DFT results

Calculations on a missing zinc atom neighboring hydrogen in an interstitial position in ZnTe in F-43m (defect charge -1, point group C3v) with PBEsol at r2SCAN's lattice yield a length of the H–Te bond at the defect center in a supercell of 64 lattice sites with single-k-point sampling of 1.702 Å.